DFT results

formula	symmetry	system	method	longest distance from N to its first shell of neighbours [Å]	change in volume [%]
C₉H₈ClNO₃	No. 2	at 1.5 GPa	HSE06+D3	1.372	-9.409